copper indium aluminum telluride (Cu2InAlTe4) [I-4, no. 82], Mn-for-Cu substitution
functional: the study of a defect (r2SCAN+rVV10, against HSE06's band edges)
defect's formation energy in mid-gap, under the growth that favours it: 0.47 eV

orthorhombic ZnSnN2 [Pna21], K on Zn's site
functional: the study of a defect (r2SCAN, against HSE06's band edges, with one trapped carrier's self-interaction removed)
defect's formation energy in mid-gap, under the growth that favours it: 5.38 eV
defect's formation energy in mid-gap on its cheapest site, under the growth that favours it: 5.38 eV

Ag2CdSnSe2S2 [C2, no. 5], interstitial Be atom
functional: the study of a defect (r2SCAN+rVV10, against HSE06's band edges)
defect's formation energy in mid-gap, under the growth that favours it: 1.98 eV
interstitial's formation energy in mid-gap, from its element: -0.18 eV

copper beryllium gallium sulfide (CuBe2GaS4) [I-42m, no. 121], Ge-for-S substitution
functional: the study of a defect (r2SCAN, against HSE06's band edges)
defect's formation energy in mid-gap, under the growth that favours it: 2.77 eV

MgCd2Te3 [Cc], interstitial Zn
functional: the study of a defect (r2SCAN+rVV10, against HSE06's band edges)
defect's formation energy in mid-gap, under the growth that favours it: 1.37 eV
interstitial's formation energy in mid-gap, from its element: 1.34 eV

Bi2O2S (bismuth oxysulfide) [Pnnm, no. 58], Ru-for-Bi substitution
functional: the study of a defect (r2SCAN, against HSE06's band edges)
defect's formation energy in mid-gap, under the growth that favours it: 1.81 eV

CuAu-ordered InGaSb2, interstitial Se atom
functional: the study of a defect (r2SCAN+rVV10, against HSE06's band edges)
defect's formation energy in mid-gap, under the growth that favours it: 1.68 eV
interstitial's formation energy in mid-gap, from its element: 0.74 eV

magnesium titanium nitride (MgTiN2) [R-3m, no. 166], In-for-Ti substitution
functional: the study of a defect (r2SCAN, against HSE06's band edges)
defect's formation energy in mid-gap, under the growth that favours it: 2.72 eV

indium aluminum antimonide (In7AlSb8) [F-43m, no. 216], Cu-for-In substitution
functional: the study of a defect (r2SCAN+rVV10, against HSE06's band edges)
defect's formation energy in mid-gap, under the growth that favours it: 1.19 eV
defect's formation energy in mid-gap on its cheapest site, under the growth that favours it: 1.19 eV

mercury cadmium sulfide (HgCd3S4) [P-43m, no. 215], P-for-S substitution
functional: the study of a defect (r2SCAN+rVV10, against HSE06's band edges)
defect's formation energy in mid-gap, under the growth that favours it: 1.88 eV

TeSe3O [P1], Ge on Te's site
functional: the study of a defect (r2SCAN+rVV10, against HSE06's band edges)
defect's formation energy in mid-gap, under the growth that favours it: 1.57 eV

yttrium hafnium oxide (Y2HfO5) [Cmcm, no. 63], interstitial Na atom
functional: the study of a defect (r2SCAN, against HSE06's band edges)
defect's formation energy in mid-gap, under the growth that favours it: -1.43 eV
interstitial's formation energy in mid-gap, from its element: -1.43 eV

In2TeSe4 [I4/m, no. 87], C-for-Se substitution
functional: the study of a defect (r2SCAN+rVV10, against HSE06's band edges)
defect's formation energy in mid-gap, under the growth that favours it: 4.70 eV

SiO2 (silica) [Cm, no. 8], N-for-O substitution
functional: the study of a defect (r2SCAN, against HSE06's band edges)
defect's formation energy in mid-gap, under the growth that favours it: 2.54 eV

zinc-blende gallium nitride, interstitial S atom
functional: the study of a defect (r2SCAN, against HSE06's band edges)
defect's formation energy in mid-gap, under the growth that favours it: 7.82 eV
interstitial's formation energy in mid-gap, from its element: 6.53 eV

strontium hafnium oxide (Sr2HfO4) [P42/ncm, no. 138], In-for-Sr substitution
functional: the study of a defect (r2SCAN, against HSE06's band edges)
defect's formation energy in mid-gap, under the growth that favours it: 1.33 eV
defect's formation energy in mid-gap on its cheapest site, under the growth that favours it: 1.33 eV

β-As2Te3 [R-3m], interstitial N
functional: the study of a defect (r2SCAN+rVV10, against HSE06's band edges)
defect's formation energy in mid-gap, under the growth that favours it: 2.88 eV
interstitial's formation energy in mid-gap, from its element: 1.85 eV

Bi2O2(SO4) [C2/c, no. 15], interstitial Fe atom
functional: the study of a defect (r2SCAN, against HSE06's band edges)
defect's formation energy in mid-gap, under the growth that favours it: 2.73 eV
interstitial's formation energy in mid-gap, from its element: 1.54 eV

Ca3Al2N4 [C2/c], interstitial H
functional: the study of a defect (r2SCAN+rVV10, against HSE06's band edges)
defect's formation energy in mid-gap, under the growth that favours it: 1.06 eV

Ag2CdSiSe3S [Cm, no. 8], interstitial Zn atom
functional: the study of a defect (r2SCAN+rVV10, against HSE06's band edges)
defect's formation energy in mid-gap, under the growth that favours it: 2.00 eV
interstitial's formation energy in mid-gap, from its element: 0.83 eV

calcium ferrite-type CaAl2O4 [Pnma], Al on Ca's site
functional: the study of a defect (r2SCAN, against HSE06's band edges)
defect's formation energy in mid-gap, under the growth that favours it: 0.44 eV

Ag2HgGeTeS3 [Cm, no. 8], interstitial Ni atom
functional: the study of a defect (r2SCAN+rVV10, against HSE06's band edges)
defect's formation energy in mid-gap, under the growth that favours it: 1.20 eV
interstitial's formation energy in mid-gap, from its element: 0.65 eV

Be4Te3Se [P-4m2, no. 115], As-for-Se substitution
functional: the study of a defect (r2SCAN, against HSE06's band edges)
defect's formation energy in mid-gap, under the growth that favours it: -0.10 eV

sanmartinite (zinc tungstate), Li-for-Zn substitution
functional: the study of a defect (r2SCAN, against HSE06's band edges, with one trapped carrier's self-interaction removed)
defect's formation energy in mid-gap, under the growth that favours it: 0.39 eV

magnesium mercury sulfide (MgHg2S3) [Imm2, no. 44], Ag-for-Hg substitution
functional: the study of a defect (r2SCAN+rVV10, against HSE06's band edges, with one trapped carrier's self-interaction removed)
defect's formation energy in mid-gap, under the growth that favours it: 0.56 eV
defect's formation energy in mid-gap on its cheapest site, under the growth that favours it: 0.56 eV

Bi4SiSe7 [P-3m1, no. 164], interstitial H atom
functional: the study of a defect (r2SCAN+rVV10, against HSE06's band edges)
defect's formation energy in mid-gap, under the growth that favours it: -0.69 eV

α-tetraarsenic tetrasulfide, Si-for-As substitution
functional: the study of a defect (r2SCAN+rVV10, against HSE06's band edges)
defect's formation energy in mid-gap, under the growth that favours it: 2.02 eV

Ga3AlN4 [Pm], Na on Al's site
functional: the study of a defect (r2SCAN, against HSE06's band edges, with one trapped carrier's self-interaction removed)
defect's formation energy in mid-gap, under the growth that favours it: 4.12 eV

BeGeN2 [Pna21, no. 33], interstitial Cu atom
functional: the study of a defect (r2SCAN, against HSE06's band edges)
defect's formation energy in mid-gap, under the growth that favours it: 5.94 eV
interstitial's formation energy in mid-gap, from its element: 5.94 eV

B4C (boron carbide) [Cm, no. 8], Co-for-B substitution
functional: the study of a defect (r2SCAN, against HSE06's band edges)
defect's formation energy in mid-gap, under the growth that favours it: 2.41 eV

PNF2 [Cmc21, no. 36], Si-for-P substitution
functional: the study of a defect (r2SCAN+rVV10, against HSE06's band edges, with one trapped carrier's self-interaction removed)
defect's formation energy in mid-gap, under the growth that favours it: 1.94 eV

10H-silicon carbide [P3m1, no. 156], interstitial Ni atom
functional: the study of a defect (r2SCAN, against HSE06's band edges)
defect's formation energy in mid-gap, under the growth that favours it: 4.24 eV
interstitial's formation energy in mid-gap, from its element: 3.75 eV